- SnZnNa<sub>2</sub>Cl<sub>6</sub> in R3, on the lattice of Na2CdSnCl6: optB86b-vdW computed direct band gap 3.029 eV
- Ga<sub>2</sub>CdZnCu<sub>2</sub>S<sub>6</sub> in P1: HSE06 computed direct band gap 1.643 eV, harmonic mean of the directional hole effective masses 0.513 m0
- C<sub>8</sub>H<sub>7</sub>NO<sub>2</sub> in P2<sub>1</sub>, at 1 GPa: rVV10 computed direct band gap 2.522 eV
- PdRb<sub>2</sub>H<sub>6</sub> in Fm-3m, -1% biaxial strain in the (001) plane: PBEsol0 computed direct band gap 5.152 eV, elastic strain energy 0.285 meV atom⁻¹, half-trace of the in-plane stress tensor (compression negative) -0.271 GPa
- VCs<sub>3</sub>O<sub>4</sub> in Imm2, on the lattice of Cs3TaO4: LDA+U computed direct band gap 2.908 eV
- TiAu<sub>2</sub>K<sub>2</sub>Se<sub>4</sub> in C222: rSCAN computed direct band gap 1.557 eV
- BS in P-3m1: revM11 computed direct band gap 9.249 eV, median energy of optical excitations 13.48 eV
- Ne in Im-3m: revPBE0 computed direct band gap 15.75 eV; vs lab value: Ne (solid, Fm-3m): band gap = 21.4 eV (single crystal)
- Sn<sub>2</sub>HfS<sub>6</sub>, two-dimensional crystal, +2.4% biaxial strain in its plane: SCAN computed direct band gap 1.660 eV
- ordered ZnS<sub>0.25</sub>Se<sub>0.75</sub> in Amm2, -1.5% uniaxial strain along [010]: PBEsol computed direct band gap 1.316 eV
- CaRbCl<sub>3</sub> in P4/mbm, on the lattice of RbSrCl3: BEEF-vdW computed direct band gap 5.117 eV
- C<sub>4</sub>H<sub>6</sub>N<sub>2</sub>S<sub>2</sub>Sn in Pmmn, at 3 GPa: revM11 computed direct band gap 10.24 eV